Within OFR2, a Te-for-Cd substitution (Te_Cd) in rock-salt cadmium(II) oxide (12.5% Te-doped) is found to have an average DOS within approximately ±0.4 eV of the Fermi level of 0.098 states/eV per atom.
Within DFT-HSE06, tetragonal TiTaWRu (P4mm) is found to have an average DOS within approximately ±0.4 eV of the Fermi level of 0.443 states/eV per atom.
A neutral Ni vacancy defect (Vac_Ni) in tetragonal Sc5Ni2Bi (I4/mcm) (32 atoms per supercell) was studied in DFT-PBEsol, where its average DOS within approximately ±0.4 eV of the Fermi level equals 1.159 states/eV per atom.
A neutral Y vacancy defect (Vac_Y) (next to 1 P, 2 Sb and 3 Te) in rhombohedral Y8Sb3PTe4 (R-3m) (32 atoms per supercell) was studied in r2SCAN+SOC, where its average DOS within approximately ±0.4 eV of the Fermi level equals 0.320 states/eV per atom.